Computed values

According to RPBE//r2SCAN+rVV10, the etch step (*N)SiF3 + H2O(g) → *NH + SiF3(OH)(g) (H2O breaking the last Si-N back bond; once the site has reacted with 2 HF; the site also has a dative bond to *NH2) on β-Si3N4(10-10) with 4.5 NH2 and 4.5 NH per nm² (1.32 nm² cell) (remark: not checked against measurements; the by-product is still bonded) has an adsorbed product complex energy with respect to the isolated reactants of -0.92 eV and a desorption energy E_des of the volatile product of 0.21 eV.
At the r2SCAN+rVV10 level, layered hexagonal ZnS doped with 4.17 cat% Mg, held flat (fully relaxed, single Zn46Mg2S48 SQS) shows a crystal volume per cation-sublattice site of 39.15 Å^3 and a c/a axial ratio of 1.464.
At the r2SCAN with HSE06 band edges level, Zr_Nb in zeta-niobium pentoxide (remark: this method missed its lab check) shows a highest stable charge q of 1 e and a minimum stable charge q_min of -1 e.
According to HSE, Hg_Sn in rutile tin dioxide (spin state with total moment 1 μB for defect charge +1 and 2 μB for defect charge 0) (remark: such values missed their lab check) has an emission linewidth at 0 K for electron capture by the +1 charge state of 0.57 eV.
At the rev-vdW-DF2 level, the reaction HfCp(NH)* + H* → Hf(NH)* + CpH* on Hf/N-terminated HfN(100) (remark: the saddle is only one stage's, and another may be higher; DFT didn't follow the whole path) shows a stretched Hf-C bond length in the TS geometry (bond breaking) of 3.63 Å, a C–H distance in the transition state, forming bond of 1.12 Å, an absolute value of the transition-state imaginary frequency, frozen slab of 96 1/cm, a net Bader charge of the adsorbate at the transition state of -1.30 e and a ZPE correction to the forward barrier of 0.04 eV.
At the r2SCAN+rVV10 level, GaN (10-10) slab with every top Ga bonded to one F and every top N to one H, after 3.0 N/nm² were exchanged, each N for 3 F (periodic surface cell, 0.99 nm² in area) (remark: a rebuilt layer, which a real surface needn't reach) shows a Bader charge state (average net charge) of newly added F attached to 2 Ga of -0.75 e and an average F–Ga distance for added F with 2 bonded Ga neighbours of 1.956 Å.
At the transition-state theory with Eckart tunneling on ωB97M-V//ωB97X-D3(BJ) level, the gas-phase ligand exchange Hf(N(CH3)2)3Cp + Al(CH3)3 → Hf(N(CH3)2)2(CH3)Cp + Al(N(CH3)2)(CH3)2 (remark: not checked against measurements; part of the path wasn't followed, so the barrier may be higher; overstated, as the saddle lies below the reactants) shows a decadic logarithm of the fraction of reactive collisions in the infinite-pressure limit at 100 °C of -4.5, a decadic logarithm of the fraction of reactive collisions in the infinite-pressure limit at 200 °C of -5.0, a decadic logarithm of the fraction of reactive collisions in the infinite-pressure limit at 300 °C of -5.3 and a decadic logarithm of the fraction of reactive collisions in the infinite-pressure limit at 400 °C of -5.4.
At the r2SCAN+rVV10 level, Re4 cluster adsorbed on clean RuAl(110) (lowest-energy structure found, unreacted with the surface) (remark: this method missed its lab check; the program warned about an electronic state; the slab's magnetism may be an artefact) shows an energy gain per atom on clustering of isolated adatoms (positive if clustering is favourable) of 0.74 eV, a detachment energy of one atom to an isolated adatom of 1.61 eV, a formation energy per metal atom (reference: bulk metal) of 1.59 eV, a mean adsorption energy per atom relative to free atoms (positive = exothermic) of 6.37 eV and a ΔE of fission into supported clusters of size 2 and 2 of 1.49 eV.
According to r2SCAN on HSE06 geometries, Co_Si in zincblende SiGe (an ordered alloy, charge -2, spin 3/2, about Td symmetry, nucleus: Si with 4 Ge at 2.39 to 2.41 Å, 3.92 Å from the atom with the most spin, mean of 12 alike) (remark: rough, as it's sensitive to the k-mesh; the isotropic part lacks core polarization) has a Fermi-contact hyperfine coupling a for silicon-29 of -6.42 MHz and a ²⁹Si dipolar hyperfine coupling T (A∥ = a_iso + 2T) of -0.73 MHz.
At the PBEsol ΔSCF on r2SCAN+rVV10 geometries level, a surface Ta atom (bonded to H and 5 N; 0.6 Å below the adsorbate-free surface's top heavy atom; one of 3 alike) beside reacted SiH3Cl (split into SiH2 (on N and Ta), H (on Ta) and Cl (on Ta)) on bare, distorted (100) surface of cubic TaN (adsorbate coverage of 0.65 per nm²) (remark: its lab check passed, but had no case like this; the thin slab distorts; the surface is metastable, as it has a lower form; the slab is probably too thin, so it may be 0.4 eV off; other products may be lower) shows a Ta 4f7/2 CLS relative to the substrate component of -0.34 eV.
According to r2SCAN+rVV10, rock salt-type GaN:Sr,Hf (4.17% Sr, 4.17% Hf, relative to all cations) (fully relaxed, single Ga44Sr2Hf2N48 SQS) has a Bader charge of Ga (average) of 1.73 e, a Bader charge of Hf (average) of 2.46 e, a Bader charge of Sr (average) of 1.42 e and a Bader charge of N (average) of -1.74 e.
At the transition-state theory on r2SCAN+rVV10 level, the ligand transfer O* + CF4 → O-CF3* + F*, which hands F to a top Hf atom (originally bonded to 5 O) on pristine amorphous HfO2 surface (periodic surface cell, 1.19 nm² in area) (remark: not checked against measurements; a lower path may exist; one patch of a glass that a learned potential made) shows a log10 of the pseudo-first-order rate constant in s⁻¹ per free site, from the gas at 1 Torr and 150 °C of -12.3, a log10 of the pseudo-first-order rate constant in s⁻¹ per free site, from the gas at 1 Torr and 250 °C of -9.5, a log10 of the pseudo-first-order rate constant in s⁻¹ per free site, from the gas at 1 Torr and 350 °C of -7.6, a lg(k/s⁻¹) at 150 °C, reactant already adsorbed of -7.3, a lg(k/s⁻¹) at 250 °C, reactant already adsorbed of -3.6 and a lg(k/s⁻¹) at 350 °C, reactant already adsorbed of -1.0.